DFT results

Within PBEsol, a neutral vacancy on the O sublattice (v$_\text{O}$) (site 2 of 3) in NbV$_{3}$O$_{8}$ in Cmmm (24-site supercell) is found to have a mean density of states in a window of roughly ±0.4 eV centred on E$_{F}$ of 0.507 states/eV per atom, a degree of spin polarisation around E$_{F}$ of 46.48 %, a net μ$_{spin}$ per cell of 9.114 μB and a largest single-site spin moment (m$_{max}$) of 1.622 μB.